First-principles data

According to optB88-vdW on rev-vdW-DF2 geometries, an ordered monolayer of the phosphonic acid C11H23O3P (R-PO(OH)2 → RPO3H* + ½ H2, R = undec-10-enyl) on bare Co(0001) (4.76 molecules per nm², 1 per cell) (remark: not checked against measurements; uncertain by about 0.2 μB) has a change in the ferromagnetic slab's spin moment on coating of 0.0 μB per molecule. At the DFT-r2SCAN level, a sulfur substitutional on oxygen in rock salt magnesium oxide (energetically preferred configuration in each charge state) (remark: not checked against measurements) shows an isotropic principal value of the elastic dipole (positive if it expands the crystal) (charge 0) of 17.6 eV. At the LC-ωPBE-D3(BJ)/SMD//B3LYP-D4 level, OH⁻-mediated Si–N bond breaking in the Si(NH2)3-NHSi(OH)3 cluster model of silicon nitride in water (3 additional explicit H₂O, etchant at 1 mol L⁻¹, associative reaction path) (remark: this method missed its lab check) shows a Gibbs energy of the reactant complex relative to the separated reactants (25 °C) of 1.0 kJ/mol, a Gibbs energy of the first transition state relative to the separated reactants (Si-O forms and H transfer, 25 °C) of 51.6 kJ/mol, a Gibbs energy of the first intermediate relative to the separated reactants (adduct, 25 °C) of 39.4 kJ/mol, a Gibbs energy of the second intermediate relative to the separated reactants (adduct, 25 °C) of -12.6 kJ/mol, a Gibbs energy of the third transition state relative to the separated reactants (2 H transfers, 25 °C) of 15.7 kJ/mol and a Gibbs energy of the third intermediate relative to the separated reactants (adduct, 25 °C) of -6.1 kJ/mol. At the harmonic transition-state theory on r2SCAN+rVV10//rev-vdW-DF2 level, the reaction Ti(N(CH3)2)4* → Ti(CH3NCH2)(N(CH3)2)3* + H* on Al-terminated γ-TiAl(110) (remark: the same calculation in rev-vdW-DF2 missed its lab check on barriers; DFT didn't follow the whole path; the slab's lower magnetic state isn't used) shows a log10 of the forward rate constant in s⁻¹ (200 °C) of 1.5, a log10 of the forward rate constant in s⁻¹ (300 °C) of 3.6, a log10 of the forward rate constant in s⁻¹ (400 °C) of 5.0, a log10 of the backward rate constant in s⁻¹ (300 °C, per site at unit coverages) of -0.2 and a log10 of the reaction probability per collision from the gas (300 °C) of -4.3. According to HSE06 + transition-state theory with a kT/h prefactor, a Si dangling bond (backed by two Si and one O) near the interface of HfO2/SiO2 on Si(001) (0.5 Å into the Si from interface 4, the lower (001) face of Si against SiO2, total charge +1, reaction: Si-H → bare Si + H in a nearby bond) (remark: one path at one site in one model; this method missed its lab check) has a log10 of the zero-point-corrected reverse rate per second (at 125 °C) of 2.1 and a log10 of the zero-point-corrected reverse rate per second (at 400 °C) of 6.8. At the PBEsol ΔSCF on r2SCAN geometries level, a Si atom (bonded to 5 O at 1.71 to 1.90 Å and 1 N at 1.98 Å; bonded to the added O; 2.1 Å into the amorphous SiO2 from the electrode's outer plane) at interstitial O (2.0 Å into the amorphous SiO2 from the electrode's outer plane) in a stack of TiN(001)/amorphous SiO2/TiN(001) with an excess of 1.7 O atoms nm⁻² (remark: atoms' shifts narrowly missed their lab check; one small model of the interface; the oxide's binding energies are probably too high) shows a core-level Si 2p binding energy (from the Fermi level, calibrated to one measured line) of 102.72 eV. At the DFT (LDA) level, a bilayer of MoSSe (Se-Mo-S from the bottom) on MoSSe (S-Mo-Se from the bottom) midway between AbA BaB and AbA CbC stacking (stacking order: bottom → top, anions: uppercase) (remark: not checked against measurements) shows an energy relative to AbA BaB stacking of 34.26 meV per unit cell and an interlayer spacing between the facing atomic planes of 3.287 Å. According to r2SCAN+rVV10//rev-vdW-DF2, the reaction Mo((CH3)3CN)2(N(CH3)2)2* → Mo((CH3)3CN)2(CH3NCH2)(N(CH3)2)* + H* on Mo(110) precovered with 24.0 B per nm² (lateral cell area: 1.75 nm²) (remark: the same calculation in rev-vdW-DF2 missed its lab check on clean surfaces' barriers; the barrier may be too high, as the path starts above the reactants' lowest state; the search may have missed a lower arrangement of the layer; it binds differently on the clean surface; the clean surface's cell may differ in width) has an energy of the transition state less that on the clean surface, both relative to the gas of 2.51 eV. At the rev-vdW-DF2 level, the reaction CH2NH* → CH2N* + H* on Ni(111) (remark: this method missed its lab check) shows an activation barrier from the adsorbed reactant of 0.69 eV and an energy of the transition state relative to the gas-phase reactant of -0.66 eV. At the PBEsol on rescaled r2SCAN geometries level, a free-standing 1.17 nm thick (001) film of MoSi2 (I4/mmm) (9 atomic layers, both faces Si-terminated and cut 1.29 Å above the next Mo layer, with 9.7 F atoms/nm² adsorbed in an ordered layer on the top face) shows a density of states at the Fermi level (per atom of the conductor) of 0.317 states/(eV atom). At the r2SCAN+rVV10 level, SiI4 on amorphous Al2O3 with 7.2 OH/nm² (associative (non-dissociative) adsorption at 0.90 nm⁻²) (remark: one small patch, and a learned potential made the glass; the surface is metastable, as it has a lower form; at best metastable, as a reacted form is lower in r2SCAN+rVV10) shows a deformation energy of the surface of 0.58 eV, a deformation energy of the adsorbate of 1.15 eV, an interaction energy of the deformed adsorbate and surface of -2.55 eV, a nonlocal dispersion term of the adsorption energy of -0.55 eV, a zero-point energy change on adsorption of 0.01 eV and a highest harmonic wavenumber of the adsorbate of 381 cm-1. At the DFT-PBEsol level, the band of the skeletal bend at C bonded to two C and N (mixed with the skeletal bend at CH bonded to two C and Ru; the 2nd highest in wavenumber of 3 such; one mode per cell) at the reacting site after the step aniline → NHPh* + H* (aniline dissociates at a bond to H) on clean Ru(0001) surface (A_cell = 1.0 nm²) (remark: such values missed their lab check in r2SCAN+rVV10; the product may have lower forms) shows a harmonic wavenumber of 488 cm-1.